- c-In2O3, Ir substitutional on In, S6-symmetry In site, charge +1, N↑ − N↓ = 1: r²SCAN + T-matrix (remark: not checked against measurements; the defect's scattering is probably a little low; a charged defect's resonance can depend on the cell's size; leaves out scattering by the defect's spin or reorientation) lowest resonance frequency in phonon scattering from the phase shifts, including broad resonances 3.7 THz
- AlSb (space group F-43m), O on Sb's site, charge +1, O relaxed off the site: PBEsol (partly with r²SCAN force constants) + T-matrix (remark: not checked against measurements; the defect's scattering is probably a little low; a charged defect's resonance can depend on the cell's size) lowest resonance frequency in phonon scattering from the phase shifts, including broad resonances 2.8 THz